First-principles data

| Formula | Space group | System | Functional | Mean density of states in a window of roughly ±0.4 eV centred on EF [states/eV per atom] |
|---|---|---|---|---|
| Nb₃RuO₈ | No. 71 | on the lattice of HfNb3O8 | LDA | 0.381 |
| InCuO | Cmme | - | GGA-PBE | 0.175 |